Computed values

Q: What does r2SCAN+rVV10 give for the reaction O-H* + SiMe3(NMe2) → O-SiMe3* + HNMe2 (first ligand exchange) on hydroxylated monoclinic HfO2(-111), with 2.3 terminal OH, 2.3 bridging OH and 2.3 H2O per nm² (1.31 nm² surface cell) (remark: not checked against measurements; includes a rearrangement after desorption; the by-product is still bonded)?
A: The desorption energy of the gas-phase product is -0.24 eV.

Q: What does LAK on r2SCAN geometries give for a Zn atom (neighbours O at 1.91, 1.97 and 1.99 Å; H at 1.79 Å; nearest metal In at 2.94 Å; 1.79 Å from the defect) at an O vacancy holding two H (charge +1; as two H on metals; the missing O was bonded to 3 In and 1 Zn; nearest metals In at 2.0 Å, Zn at 2.1 Å, In at 2.3 Å, In at 2.5 Å and Zn at 3.6 Å) in a-In–Ga–Zn–O with cation ratio In:Ga:Zn = 2:1:2 (remark: a learned potential made the glass; the structure isn't a minimum in HSE06; this form is never the stable one in HSE06)?
A: The atomic s spin population ρ$_s$ in the PAW sphere is 0.000 electrons, the on-site p spin magnetisation within the PAW radius is 0.005 electrons and the net spin of d character in the atom's projector augmented-wave sphere is 0.007 electrons.

Task: estimate the RPBE on r2SCAN+rVV10 geometries result for Al adatom on free-standing 1L 1H-MoSe$_2$ with a V_Mo + 3V_Se defect complex of adjacent sites, cut from the upper face (remark: not checked against measurements; leaving the opening costs more; this method shows no barrier at that structure).
Answer: activation energy for passing through the sheet from below, starting from the landing site -0.03 eV

Q: What does RPBE ΔSCF on r2SCAN+rVV10 geometries give for a surface Mo atom (bonded to H and 10 Mo; level with the adsorbate-free surface's top heavy atom; one of 4 alike) beside the adsorbed product of the step H2 → H* + H* (H2 dissociates at a bond to H) on clean Mo(110) (adsorbed at a surface density of 0.89 × 10¹⁴ per cm²) (remark: the product may have lower forms)?
A: The Mo 3d5/2 core-level binding energy (CLBE, Fermi-level reference, aligned to one measured peak) is 227.73 eV and the Mo 3d5/2 BE shift from the substrate signal is -0.17 eV.

Q: What does r2SCAN give for an In atom (bonded to 6 O; 3.69 Å from the defect) at interstitial H (charge +1; as a hydroxyl; nearest metals Ga at 2.4 Å, Zn at 2.6 Å, Zn at 2.8 Å, Ga at 2.8 Å and In at 3.0 Å) in a-In–Ga–Zn–O with cation ratio In:Ga:Zn = 1:1:2 (remark: such values missed their lab check, which had only other elements; a learned potential made the glass)?
A: The ¹¹⁵In quadrupole coupling C_Q (eQV_zz/h) is 107 MHz and the electric field gradient asymmetry parameter is 0.80.

Task: estimate the scalar-relativistic r2SCAN result for a free pair of neutral calcium and chromium atoms (energetically lowest electronic state obtained).
Answer: HOMO energy at 0.5 Å -4.03 eV, HOMO energy at 0.6 Å -4.22 eV, HOMO energy at 0.7 Å -6.85 eV, HOMO energy at 0.8 Å -6.10 eV, HOMO energy at 0.9 Å -5.32 eV and HOMO energy at 1 Å -4.38 eV

Q: What does ωB97M-V//r2SCAN+rVV10 give for Ta(NMe2)5 adsorbed on amorphous SiO2 with 4.1 OH per nm² (coverage 0.69 per nm², intact) (remark: the same calculation in r2SCAN+rVV10 missed its lab check; one small patch, and a learned potential made the glass; the surface is metastable, as it has a lower form; at best metastable, as a reacted form is lower in r2SCAN+rVV10)?
A: The adsorption energy (negative if bound) is -1.18 eV.

Task: estimate the r2SCAN+rVV10 result for a top Ni atom (originally bonded to 5 Cl) carrying 1 HCOO (the surface has 1 Cl fewer) on NiCl$_2$ (10$\bar{1}$4) surface (surface unit cell of 1.44 nm²).
Answer: atomic charge of Ni from Bader analysis 1.16 e, total Bader charge on the ligands -0.65 e, outward displacement Δz of the nickel atom -0.02 Å, minimum Ni-surface bond length 2.29 Å and number of bonds still linking the Ni atom to the surface 4

Task: estimate the r2SCAN result for an O atom (bonded to 1 In and 2 Ga; 2.51 Å from the defect) at an O vacancy holding one H (charge +1; as H on metal; the missing O was bonded to 1 In, 2 Ga and 1 Zn; nearest metals Ga at 1.7 Å, In at 2.5 Å, Ga at 2.6 Å, Zn at 2.7 Å and Ga at 3.4 Å) in low-density amorphous InGaZnO$_4$ (5.53 g/cm³) (remark: such values missed their lab check; a learned potential made the glass).
Answer: ¹⁷O quadrupolar coupling constant C_Q 5.62 MHz and electric field gradient asymmetry parameter 0.23

Q: What does r2SCAN+rVV10 on rev-vdW-DF2 geometries give for an ordered monolayer of the thiol C2H6S (R-SH → RS* + ½ H2, R = ethyl) on clean Cu(100) (coverage 3.94 molecules nm⁻², 1 per surface cell) (remark: this kind of calculation missed its lab check; without the metal adatoms that real thiolates bind; such changes were mostly too negative)?
A: The WF shift vs. uncoated substrate is -1.89 eV.

Task: estimate the PBEsol on HSE06 geometries result for interstitial C (charge +2; 4.2 Å into the 4H-SiC from the interface at the Si face (0001) of 4H-SiC; nearest its centre are C at 0.0 Å, C at 1.2 Å and Si at 1.9 Å) in a stack of SiO$_2$ on the {0001} faces of 4H-SiC (remark: atoms' shifts narrowly missed their lab check; one small model of the interface).
Answer: defect-induced C 1s BE shift in the initial-state approximation (one atom, 1.2 Å from the defect center) 2.48 eV, defect-induced Si 2p BE shift in the initial-state approximation (one atom, 1.9 Å from the defect center) 0.89 eV, defect-induced Si 2p BE shift in the initial-state approximation (one atom, 2.0 Å from the defect center) 1.46 eV, defect-induced Si 2p BE shift in the initial-state approximation (one atom, 2.6 Å from the defect center) 1.33 eV, defect-induced Si 2p BE shift in the initial-state approximation (one atom, 2.7 Å from the defect center) 1.23 eV and defect-induced C 1s BE shift in the initial-state approximation (one atom, 2.7 Å from the defect center) 0.59 eV

Q: What does optB88-vdW on rev-vdW-DF2 geometries give for an ordered monolayer of the carboxylic acid C11H5F17O2 (R-COOH → RCOO* + ½ H2, R = 1H,1H,2H,2H-perfluorodecyl) on clean W(110) (coverage 2.36 molecules nm⁻², 1 per surface cell) (remark: not checked against measurements; noisy by about 0.05 eV)?
A: The work function Φ of the uncoated substrate is 5.06 eV.

Task: estimate the B2GP-PLYP-D3(BJ)//ωB97X-D3(BJ) result for the gas-phase ion-pair formation e⁻ + ZrCl3(acac) → ZrCl3⁺ + acac⁻ + e⁻ (acac: acetylacetonato) (remark: not checked against measurements).
Answer: thermodynamic energy threshold E$_{thr}$ at 0 K 10.39 eV

Task: estimate the LAK on r2SCAN geometries result for a Ga atom (bonded to 4 O; 3.13 Å from the defect) at interstitial H (charge -1; as a hydroxyl; nearest metals Ga at 2.4 Å, Zn at 2.6 Å, In at 3.0 Å, Ga at 3.1 Å and Zn at 3.3 Å) in amorphous In-Ga-Zn oxide (In:Ga:Zn = 1:3:2) (remark: such values missed their lab check; a learned potential made the glass; metals trap two of the electrons, and in HSE06 such forms are almost never as stable as charge +1; includes a lasting rearrangement of the glass).
Answer: nuclear quadrupole coupling constant C_Q of ⁷¹Ga 9.7 MHz

Task: estimate the rev-vdW-DF2 result for loss of one H atom from adsorbed CH$_3$CH(CH$_2$)NC(CH$_3$)NCH(CH$_3$)CH$_3$ to the surface, forming CH$_3$CH(CH$_3$)NC(CH$_3$)NC(CH$_2$)CH$_3$* and H*, on Al-terminated CuAl$_2$(001) (θ phase).
Answer: d$_{TS}$(C-H), breaking bond 1.80 Å, ν‡ (magnitude of the imaginary frequency, fixed slab) 311 cm-1, total net Bader charge of the adsorbed species in the TS geometry -1.96 e and ΔZPE‡ (forward) -0.18 eV

Q: What does PBEsol on rescaled r2SCAN geometries give for S bound to the Al vacancy in cubic NiAl in Pm$\bar{3}$m, No. 221 (remark: not checked against measurements; the lone vacancy reconstructs, with one Ni atom moved from its own site to a site of Al)?
A: The log10 of the vacancy concentration per host atom required to trap 50% of the S at 100 °C is -51.1, the log10 of the vacancy concentration per host atom required to trap 50% of the S at 400 °C is -28.4 and the log10 of the vacancy concentration per host atom required to trap 50% of the S at 800 °C is -17.9.